{"formula": "moissanite-6H (SiC)", "case": "(0001)-plane biaxial strain: +2%", "xc": "GLLB-SC", "mean electron effective mass [m_e]": 0.47, "measured": "unstrained SiC (6H, P63mc): electron mass 0.61 m_e"}
{"formula": "In2GaP3", "sg": "I-4m2, No. 119", "case": "under biaxial strain of -3% in the (110) plane, other dimensions fixed", "xc": "WC", "mean electron effective mass [m_e]": 0.11}